## α-Al2O3(1-102) after hydroxylation, with 4.1 OH/nm² in terminal and 4.1 OH/nm² in bridging positions, Cl atom (bonded to Al of the surface; accepting 2 H bonds from O) of reacted SiCl4 (split into Cl3Si (on O) and Cl (on Al)), coverage 0.82 per nm²
r²SCAN ΔSCF on r²SCAN+rVV10 geometries results
remark: its lab check passed, but had no case like this; other products may be lower
Cl 2p3/2 binding energy (referenced to the vacuum level of the adsorbate-free surface, calibrated to one measured line): 203.94 eV

## monoclinic zirconia, pair made of Ti incorporated on the Zr sublattice and Ca incorporated on the Zr sublattice, in its lowest form at each charge
DD-r²SCAN results
remark: not checked against measurements
relaxation volume for q = -2, EF at the VBM: 6.4 Å^3
charge-state -2 relaxation volume, Fermi level pinned to the conduction band edge: 5.7 Å^3
dΔE_f/dε for (001) in-plane biaxial strain (positive in tension), q = -2, εF = 0 at the VBM: -68 meV/%
strain coefficient of the formation energy for uniaxial stress along [100], tension positive, charge state q = -2, EF = VBM: -109 meV/%

## zinc blende silicon carbide, antisite Si on the C sublattice, 3C polytype, charge +1, spin 1/2, about Cs symmetry, nucleus: Si with 3 C at 1.87 to 1.88 Å and 1 Si at 2.16 Å, 2.16 Å from the atom with the most spin
HSE results
∫(ρ↑ − ρ↓) dV over the atom's Voronoi cell: 0.008 electrons
integrated s spin density inside the atomic PAW sphere: -0.001 electrons
p contribution to the site's PAW-sphere spin magnetisation: 0.001 electrons
Nd↑ − Nd↓ in the atom's PAW sphere: 0.004 electrons

## isolated Ta adatom on the bare ZrN(100) surface
RPBE results
remark: the same calculation in r2SCAN+rVV10 missed its lab check on metal adatoms; the program warned about an electronic state
adatom adsorption energy, E_ads = E(slab+atom) − E(slab) − E(atom): -3.911 eV

## α-cristobalite SiO2(101) with a single-silanol density of 4.9 nm⁻², reaction O-AlMe2* + H2 → O-AlHMe* + CH4 (co-reactant's ligand exchange; following O-H* + AlMe3 → O-AlMe2* + CH4; the grafted Al is bonded to one O and one OH of the surface), 1.63 nm² cell
HSE06-D3(BJ)//r²SCAN+rVV10 with a CCSD(T) cluster correction results
remark: r2SCAN+rVV10 missed its lab check on barriers; includes a rearrangement after desorption
overall energy barrier including desorption (largest rise from any state to a subsequent one): 1.95 eV

## gas-phase ligand-exchange reaction Rh(acac)(1,5-cod) + SiH2I2 → Rh(1,5-cod)I + SiH2IOC(CH3)(CHC(CH3)(O)), acac: acetylacetonate, cod: 1,5-cyclooctadiene
ωB97M-V//ωB97X-D3(BJ) results
remark: not checked against measurements
ΔH‡(298 K) relative to separated reactants on the singlet surface: 35.0 kJ mol⁻¹

## In-substituted TiO2 in the brookite phase (2 In replacing Ti, 1 O vacancy, 16-f.u. cell), lowest arrangement found, stress-free, space group P1
r²SCAN+rVV10 results
remark: not checked against measurements; the brookite cell's phonons weren't tested
smallest unit-cell parameter: 5.191 Å
intermediate lattice parameter: 5.501 Å
largest unit cell length: 9.296 Å
V_cell/Z: 33.18 Å^3
largest deviation of an atom from its ideal position: 0.47 Å

## amorphous multicomponent oxide with In, Ga and Zn cations in a mole ratio of 1:3:2, O atom (bonded to 1 In and 2 Ga; 3.39 Å from the defect) at interstitial H (charge -1; as a hydroxyl; nearest metals Ga at 2.3 Å, Zn at 2.5 Å, Zn at 3.0 Å, In at 3.2 Å and Zn at 3.4 Å)
HSE06 on r²SCAN geometries results
remark: such values missed their lab check; a learned potential made the glass; metals trap two of the electrons, and in HSE06 such forms are almost never as stable as charge +1
¹⁷O QCC (C_Q): -4.02 MHz